compound, space group, case, functional, remark, result
solid Hf(iPr-amd)2Cl2, -, "molecular crystal, space group P21/c, 8 formula units per primitive cell, hypothetical packing copied from the Zr analogue", rev-vdW-DF2, -, mean Hf-Cl bond length 2.427 Å; mean Hf-N bond length 2.195 Å; shortest intermolecular Cl-H contact 2.58 Å; shortest intermolecular H-H contact 1.96 Å; shortest intermolecular C-H contact 2.62 Å
baddeleyite (O₂Zr), -, "(V_O + La_Zr) complex, charge +2, spin 1/2, on the O site with 3 Zr at a mean 2.09 Å, about C1 symmetry, nucleus: Zr with 7 O at 2.04 to 2.62 Å, 2.62 Å from the atom with the most spin", r²SCAN on HSE06 geometries, -, quadrupole coupling eQVzz/h of ⁹¹Zr -52.7 MHz; net spin on the atom (in its Voronoi cell) -0.004 electrons
amorphous SiO₂ surface model (OH coverage = 4.1 nm⁻²), -, "band of the O-H stretch of hydrogen-bonded OH bonded to Si (the higher in wavenumber of 2 such; one mode per cell) at the reacting site before the step O-H* + O-MoCl4* → (O)2MoCl3* + HCl (earlier: MoCl5 binds at O-H and loses Cl as HCl), 1.5 nm² cell", r²SCAN+rVV10, "such values missed their lab check in r2SCAN+rVV10; one small patch, and a learned potential made the glass", harmonic wavenumber 3691 cm-1; harmonic wavenumber with D in place of H 2691 cm-1
monoclinic HfO2, P21/c, "interstitial Ni, net spin 0 μB at charge 0 and 1 μB at charge -1", HSE06, one charge is never the lowest (negative U); such energies were too low in their lab check, vertical photoionization energy (electron release from charge -1) 1.47 eV
CHOH adsorbed on the (111) surface of Ir precovered with 2.5 Me-amd per nm², -, "1.61 nm² cell, Me-amd: N,N'-dimethylacetamidinate", RPBE//rev-vdW-DF2, the same calculation in rev-vdW-DF2 missed its lab check on clean surfaces; the clean surface's cell may differ in width, change in adsorption energy from the clean surface (positive if weaker) 0.26 eV
CH₃CH₂OH* dissociation to CH₃CH₂O* and H* on Rh(111) with 1.9 preadsorbed methylcyclopentadienyl groups per nm², -, 1.57 nm² cell, rev-vdW-DF2, this method missed its lab check on clean surfaces' barriers; any barrier to entering the layer is left out, energy of the transition state relative to the gas-phase reactant -0.02 eV
TiF₄/SiCl₄/H₂ thermal ALD of Ti₅Si₃ (dosed in that order) on Si/Ti-terminated Ti₅Si₃(0001), -, "doses: 10 Pa for 2 s then 100 Pa for 10 s then 100 Pa for 10 s, with 5 s purges", a mean-field microkinetic model on rev-vdW-DF2 (worse than guessing on published processes), "this model missed its lab check; some by-products' volatility is assumed; etching; that may be false, as this functional puts deposition too far uphill", net Si growth per cycle (300 °C) -0.38 atoms/nm²; net Ti growth per cycle (300 °C) -0.63 atoms/nm²
amorphous indium gallium oxide with an atomic In:Ga ratio of 1:5, -, "O atom (bonded to 3 Ga at 1.87 to 1.90 Å), defect-free, quenched sample 7", LAK on r²SCAN geometries, such values missed their lab check; a learned potential made the glass, quadrupole coupling C_Q of ¹⁷O 6.17 MHz